r2SCAN+rVV10 gives NaTl2InCl4 (space group P2/m) an energy separation ΔE to the next valence band of 2.59 eV.

r2SCAN+rVV10 gives K3Al2P3 (space group P21/m) an energy separation ΔE to the next valence band of 0.24 eV.

r2SCAN predicts that Ca2PtO4 (space group Pbca, #61) has an energy separation ΔE to the next valence band of 0.03 eV.

r2SCAN gives BaCaPa2O7 (space group I-4m2, #119) an energy separation ΔE to the next valence band of 0.00 eV.

r2SCAN gives BaMg2N2 (space group I4/mmm, #139) an energy separation ΔE to the next valence band of 0.54 eV.

r2SCAN predicts that sodium hexathiohypodiphosphate (space group C2/m, #12) has an energy separation ΔE to the next valence band of 0.19 eV.

r2SCAN+rVV10 predicts that C14H17N3O2 (space group P-1) has an energy separation ΔE to the next valence band of 0.09 eV.

r2SCAN gives Rb2YNpO6 (space group Fm-3m, #225) an energy separation ΔE to the next valence band of 0.00 eV.

r2SCAN+rVV10 gives PbSnTe2 (space group R3m, #160) an energy separation ΔE to the next valence band of 0.90 eV.

r2SCAN predicts that AgAsOSe (space group P2_1, #4) has an energy separation ΔE to the next valence band of 0.02 eV.

r2SCAN predicts that PbB2S4 (space group Cccm, #66) has an energy separation ΔE to the next valence band of 0.55 eV.

r2SCAN gives NaBaTiNbO6 (space group F-43m, #216) an energy separation ΔE to the next valence band of 0.00 eV.

r2SCAN+rVV10 gives CsRbHfCl6 (space group P-31c, #163) an energy separation ΔE to the next valence band of 0.00 eV.

r2SCAN+rVV10 gives TeSe (space group Fddd, #70) an energy separation ΔE to the next valence band of 0.48 eV.

r2SCAN gives thallium tetrafluoroaluminate (space group I4/mcm, #140) an energy separation ΔE to the next valence band of 0.00 eV.

r2SCAN+rVV10 gives Ba3BiN (space group P63/mmc) an energy separation ΔE to the next valence band of 0.09 eV.

r2SCAN gives Na2MnH9 (space group P-62m, #189) an energy separation ΔE to the next valence band of 0.07 eV.

r2SCAN+rVV10 gives Rb2ZnTe2 (space group Ibam, #72) an energy separation ΔE to the next valence band of 0.00 eV.

r2SCAN predicts that Tl2Ti(IO3)6 (space group R-3, #148) has an energy separation ΔE to the next valence band of 0.08 eV.

r2SCAN+rVV10 gives BaAs3 (space group P2_1/c, #14) an energy separation ΔE to the next valence band of 0.00 eV.

r2SCAN+rVV10 gives C4H5ClN2O4 (space group P21/c) an energy separation ΔE to the next valence band of 0.00 eV.

r2SCAN+rVV10 predicts that Fr2PbI2Cl2 (space group I4/mmm) has an energy separation ΔE to the next valence band of 0.61 eV.

r2SCAN gives TlCuO (space group I-4m2, #119) an energy separation ΔE to the next valence band of 0.00 eV.

r2SCAN+rVV10 gives Cs2Li4BiSb (space group Pmm2) an energy separation ΔE to the next valence band of 0.28 eV.